DFT results

[hybrid DFT (HSE06)] Y3Au2Ge4 [C2/m] (remark: doubtful: it includes the strain energy of another functional's geometry): energy of formation = -0.8 eV/atom
[DFT (r2SCAN)] Y8Zn2In [C2/m]: lattice constant a = 16.28 Å, lattice constant b = 5.168 Å, lattice constant c = 8.313 Å, density = 5.170 g/cm³, mean distance to the nearest neighbour = 3.019 Å, β of the conventional cell = 118.5 °
[hybrid DFT (HSE06)] Ti3Al [P63/mmc], Pd substituting for Al, 1 in 6: calculated gap between filled and empty levels = 0.000 eV
[PET-OMat-S (machine-learned potential)] Ni7Ge2Si [I4/mmm]: elastic constant C44 = 97.91 GPa, Poisson's ratio (Hill average) = 0.333, longitudinal speed of sound in a polycrystal = 5.692 km/s, transverse speed of sound in a polycrystal = 2.847 km/s, elastic Debye temperature = 411.2 K